DFT results

Rh2Ru [P-3m1], (11-20) surface plane, 6.7 Å film / BLYP / work function 3.95 eV
Nb2CSi [P6_3/mmc], (11-20) surface plane, 8.0 Å film / r²SCAN+D3(BJ)+SOC / work function 3.94 eV
PdRhLaP2 [P4/nmm], (100) surface plane, 8.4 Å film / DFT (LDA) / work function 4.35 eV
Al2AgCo [P-3m1], (11-20) surface plane, 8.5 Å film / DFT-PBEsol / work function 4.29 eV
GaZnFe4 [C2/m], (100) surface plane, 7.0 Å film / DFT (r2SCAN) (remark: doubtful: the cells may differ in a second way, such as a distortion that only some of them made, so their differences needn't come from the stated change) / work function 4.68 eV
Ga3Ba2Si [P-6m2], (11-20) surface plane, 4.3 Å film / BLYP / work function 2.04 eV
Al8Mo2Nb [C2/m], (100) surface plane, 9.1 Å film / DFT (r2SCAN) / work function 3.87 eV
NbTaCN [P3m1], (11-20) surface plane, 7.4 Å film / DFT (r2SCAN) / work function 4.34 eV